Calculated properties

According to HSE06, orthorhombic Ga3BAs4 (space group Pmn21, orthorhombic) has a calculated direct band gap of 1.43 eV and a calculated fundamental gap including spin–orbit effects of 1.36 eV.
At the r2SCAN level, CuInSi2P4 (space group I-4) shows a G of 55 GPa and a modulus of elasticity in tension of 139 GPa.
According to r2SCAN, the (012) face of orthorhombic Cs6Cu3MnTa2Se4S8 (space group Fddd, orthorhombic) has a surface energy per unit area of 0.20 J m⁻².
According to G0W0 with spin-orbit coupling, rhombohedral Sr3Zn2As2S2 (space group R-3m, rhombohedral) has a calculated band gap Eg of 1.54 eV.
According to r2SCAN, tetragonal MnAl2SnN4 (space group I-4, tetragonal) has a B0 of 174 GPa.
At the band alignment in G0W0 (on r2SCAN's bands) level, the (010) face of orthorhombic TlYZnS3 (space group Cmcm, orthorhombic) shows an ionization energy (G0W0) of 5.69 eV and an E_vac − E_CBM (G_0W_0) of 1.97 eV.
According to HSEsol, monoclinic ZnAu2O4 (space group C2/m, monoclinic) has a net magnetization of 0.00 μB per atom.
At the r2SCAN+rVV10 level, the (0001) surface of PdInTe2 (space group P-3m1) shows a surface energy per unit area of 0.13 J m⁻².
At the r2SCAN level, orthorhombic MgHf6N3S6 (space group Cmc21, orthorhombic) (no spin) shows a D_calc of 8.23 g/cm^3, an atomisation energy per atom of 6.28 eV per atom and a N(EF) of 0.138 per eV per atom.
According to r2SCAN, the (100) face of L10 PdCd has a work function of 3.97 eV.
At the r2SCAN level, CaPd2Ga2 (space group Fddd) shows a D_calc of 6.61 g/cm^3, a signed distance to the hull of all other phases (positive above) of 40 meV per atom, an atomisation energy per atom of 3.93 eV per atom and a N(EF) of 0.35 per eV per atom.
According to r2SCAN+rVV10, monoclinic ZnCl2 has a calculated band gap Eg of 4.60 eV.
According to r2SCAN, Mg2Ti3O8 (space group P63mc) has a D_calc of 3.76 g/cm^3, a signed distance to the hull of all other phases (positive above) of 48 meV per atom and an atomisation energy per atom of 6.31 eV per atom.
At the r2SCAN level, CrO(PO4) (space group Pnma) shows a volume per atom of 12.0 Å³/atom.
According to HSE06, cubic Be27PoS26 (space group F-43m, cubic) has a calculated band gap Eg of 3.30 eV.
At the r2SCAN level, orthorhombic CuAsTe (space group Pnma, orthorhombic) shows a G of 23 GPa and a modulus of elasticity in tension of 62 GPa.